Calculated properties

Formula & Space group & Case & Method & Remark & Result \\
\hline
trigonal Zn$_5$AgC$_3$ & P3, No. 143 & - & r²SCAN & - & D$_{calc}$ 6.48 g/cc \\
orthorhombic Nb$_2$LaBaO$_7$ & Imma, No. 74 & double counting: following, bands: r2scan, kelvin: 600 & r2SCAN+DMFT at 600 K & - & proportion of states on the magnetic ions at the poorer edge of the DMFT band gap, defined as 0 if the gap is absent or set by a broad band 0.00 % \\
tetragonal Gd$_4$O$_5$ & I4cm, No. 108 & - & r2SCAN+rVV10 & - & max. atomic moment 6.97 Bohr magnetons; saturation magnetization 0.00 T; energy of the lowest non-ferromagnetic order relative to the ferromagnetic state -8 meV per magnetic atom \\
monoclinic SnFe$_2$AgC$_2$O$_4$F$_{12}$ & C2/m, No. 12 & (110)-oriented surface & r2SCAN+rVV10 & may be polar & γ$_{surf}$ 0.5 J m⁻² \\